Computed values

At the hybrid DFT (HSE06) level, a 2D slab of Hf<sub>2</sub>NbTe<sub>6</sub> shows a vacuum work function of 4.71 eV. According to vdW-DF-cx, a neutral Ru-site vacancy in tetragonal RuPtNi<sub>2</sub>Al<sub>4</sub> (space group #99) (cell size N<sub>atoms</sub> = 32) has a density of states within about 0.4 eV of the Fermi energy of 0.411 states/eV per atom. According to PET-OMat-S (machine-learned potential), La substituting for Ba in BaMg2 (space group P63/mmc) (1 in 12) has a substitutional energy of 0.19 eV. According to MACE-MPA-0 (machine-learned potential), Ta substituting for Zr (next to 4 Al, 4 Pd and 4 Zr) in Zr3Pd2Al (space group P4/mmm) (1 in 12) has a substitutional energy of 0.80 eV. According to DFT (r2SCAN), a (010) slab of orthorhombic ordered Cd<sub>0.75</sub>Hg<sub>0.25</sub>Se (space group #31) (film 14.9 angstroms in thickness) has a γ<sub>surf</sub> of 0.25 J m-2. At the DFT (r2SCAN) level, a neutral Rh-site vacancy (7-fold site) in monoclinic Sr<sub>3</sub>Rh<sub>7</sub>Cu<sub>2</sub> (space group #12) (cell size N<sub>atoms</sub> = 36) shows an average outward breathing displacement of the defect's nearest neighbours of 0.043 angstrom and a maximum displacement of a host atom from its unrelaxed position of 0.133 angstrom. According to DFT (PBEsol), monoclinic Ba<sub>2</sub>Sr<sub>2</sub>HfSnS<sub>8</sub> (space group #6) (remark: doubtful) has a hole eff. mass (directional harmonic avg.) of 0.629 m0. According to DFT (r2SCAN), hexagonal ordered Ba<sub>0.5</sub>Ca<sub>0.5</sub>O (space group #187) has an a of 3.544 angstrom, a lattice parameter c of 6.275 angstrom, a density of 5.094 g/cm³, a mean distance to the closest neighbouring atom of 2.538 angstrom and an average nearest-neighbor distance around Ca (CN = 6) of 2.494 angstrom. According to SG4, Sn substituting for V in Ti3VC2N2 (space group P4/mmm) (1 in 4) (remark: doubtful: it includes the strain energy of another functional's geometry) has a substitutional energy of 5.26 eV. According to DFT (PBEsol), a (010) slab of monoclinic Ti<sub>2</sub>NbC (space group #12) (film 10.6 angstroms in thickness) has a density of states within about 0.2 eV of the Fermi energy of 0.955 states/eV per atom. According to HISS, a S-for-Se substitution (site 2 of 2) in monoclinic Ba<sub>4</sub>Se<sub>2</sub>IBr (space group #10) (sublattice concentration 1/8) has a density of states within about 0.4 eV of the Fermi energy of 0.406 states/eV per atom. According to hybrid DFT (HSE06), a Mg-for-Tl substitution in orthorhombic Tl<sub>2</sub>Pd<sub>3</sub>Se<sub>4</sub> (space group #69) (sublattice concentration 1/8) (remark: doubtful: it includes the strain energy of another functional's geometry) has a substitutional energy of 0.78 eV.